At the rev-vdW-DF2 on r2SCAN+rVV10 geometries level, one NH3 molecule in a-BN with sp² hybridization (most stable location in one simulation box, center-to-nearest-atom distance in undisturbed glass: 2.02 Å, shortest contact: N···B 1.62 Å) (remark: not checked against measurements; the glass is a bond-switching model; for the intact gas, which may also react with the glass) shows an incorporation energy relative to the isolated gas species (negative if bound) of -1.54 eV.
At the HSE06 ΔSCF on r2SCAN+rVV10 geometries level, a C atom (in CF; bonded to F, and to O and Ga of the surface) of reacted CF2 (split into CF (on Ga and O) and F (on Ga and Zn)) on pristine surface of amorphous InGaZnO4 (surface coverage 0.86 nm⁻²) (remark: not checked against measurements; one small patch, and a learned potential made the glass; other products may be lower; less sure, as electrons probably drifted into a level that the hole pulls down) shows a carbon 1s core-electron binding energy shift (ΔCEBE) from C bonded to 2 F in gaseous CF2 of -2.78 eV.
According to transition-state theory on optB88-vdW//r2SCAN+rVV10, Mo(CO)6 adsorbed on a full inhibitor layer of CF3COOH (bound by CF3COOH + NH2* → C2O2F3* + NH3; 3.4 per nm²) on amorphous Si3N4 with 4.3 NH2 and 4.3 NH per nm² (1.16 nm² cell) (remark: not checked against measurements; one patch of a glass that a learned potential made; the slab has a lower form; with estimated vibrations) has an Arrhenius activation energy of molecular desorption at 250 °C of 0.67 eV, a log10 k_des (k_des in s⁻¹) for desorption of the intact molecule at 150 °C of 8.4, a log10 k_des (k_des in s⁻¹) for desorption of the intact molecule at 250 °C of 9.9 and a log10 k_des (k_des in s⁻¹) for desorption of the intact molecule at 350 °C of 10.9.
At the HSE06-D3(BJ)//r2SCAN+rVV10 level, the etch reaction 1/2 Ga2O3(s) + 3 Hhfac(g) → Ga(hfac)3(g) + 1.5 H2O(g) of Ga2O3 bulk [C2/m] (remark: only r2SCAN+rVV10 has a lab check's verdict) shows an overall energy of reaction per atom etched of -0.19 eV.
According to r2SCAN+rVV10, polar orthorhombic (Pca21) ZrO2 with Mg on 3.12% of the cation sites and compensating vacancies on 1.56% of the O sites ((111) film, 0% biaxial strain, Zr31MgO63 SQS cell, homogeneous polarization switching via Pbcm with O crossing the cation planes) has a volume per cation site (TS) of 33.38 Å3 and a calculated E_g (at the transition state) of 3.83 eV.
According to scalar-relativistic r2SCAN, the S + V system (two neutral atoms in free space) (ΔE = E_pair − ΣE_atom, lowest electronic state identified) (remark: not checked against measurements; r2SCAN's free V atom has a configuration that isn't the lowest in CCSD(T)) has an interaction energy at a separation of 1.4 Å of 8.140 eV, an interaction energy at a separation of 1.5 Å of 3.106 eV, an interaction energy at a separation of 1.6 Å of -0.248 eV and an interaction energy at a separation of 1.8 Å of -3.680 eV.
At the transition-state theory on optB88-vdW//r2SCAN+rVV10 level, the reaction C4H4N* + H2 → pyrrole + H* at a full inhibitor layer of pyrrole (bound by pyrrole → C4H4N* + ½ H2; 4.6 per nm²) on clean (110) facet of Mo (supercell area 1.54 nm², p_gas = 10 Pa) (remark: r2SCAN+rVV10 missed its lab check on layers' densities and losses) shows an E_A (Arrhenius) for volatile product desorption at 250 °C of 0.59 eV and a common logarithm of k_des in s⁻¹ for the volatile product at 250 °C of 9.9.
At the TASK level, ScNi [Pm-3m, no. 221] (remark: not checked against measurements) shows a ballistic-limit conductance per cross-sectional area, current crossing the (001) plane of 0.924 ×10¹⁵ S/m², a ballistic-limit conductance per cross-sectional area, current crossing the (110) plane of 1.05 ×10¹⁵ S/m², a ballistic-limit conductance per cross-sectional area, current crossing the (111) plane of 1.11 ×10¹⁵ S/m² and an orientation-averaged ballistic conductance per unit area of 1.04 ×10¹⁵ S/m².